We ran r2SCAN on HSE06 geometries on Fe on Ga's site next to Li on Ga's site in β-Ga2O3 [C2/m] (charge -1, spin 2, on the Ga site with 4 O at a mean 1.84 Å and the Ga site with 6 O at a mean 2.00 Å, about C1 symmetry, nucleus: O with 3 Ga at 1.86 to 2.07 Å and 1 Fe at 2.12 Å, 2.12 Å from the atom with the most spin) (remark: in a test radical the isotropic part was over 25% off the all-electron value) and found that its isotropic ¹⁷O hyperfine coupling a is -11.7 MHz and its axial ¹⁷O hyperfine coupling b (A∥ = a + 2b) is -2.90 MHz.
We ran HSE06 hybrid DFT on ruthenium substituting for titanium in rutile TiO2 [P42/mnm, No. 136] (charge +1, spin 3/2, about D2h symmetry, nucleus: O with 1 Ru at 1.93 Å and 2 Ti at 2.00 to 2.02 Å, 1.93 Å from the atom with the most spin, mean of 4 alike) and found that its isotropic ¹⁷O hyperfine coupling a is -3.67 MHz, its axial ¹⁷O hyperfine coupling b (A∥ = a + 2b) is 4.92 MHz, its quadrupole coupling eQVzz/h of ¹⁷O is -3.62 MHz, its field-gradient asymmetry η is 0.74, its net spin on the atom (in its Voronoi cell) is 0.155 electrons and its net s spin on the atom (in its PAW sphere) is 0.002 electrons.